bromine-modified amorphous InGaZnO4 (bare starting surface, 3.4 substitutions/nm², each replacing one O with 2 Br), in-plane supercell area: 1.16 nm2; HSE06//r2SCAN+rVV10 (remark: a rebuilt layer, which a real surface needn't reach; one patch of a glass that a learned potential made); vacuum level shift relative to the unmodified surface, referenced to the electrostatic potential deep in the slab: 0.20 eV